Calculated properties

[HSE06] zinc-blende AsGa (space group No. 216), H_i–Mg_Ga complex, lowest-energy structure taken separately for each charge (remark: it may have changed its form): change in defect formation energy at -2% biaxial strain in the (001) plane, most favorable orientation, charge state 0 = 111 meV, change in defect formation energy at +2% biaxial strain in the (001) plane, most favorable orientation, charge state 0 = -200 meV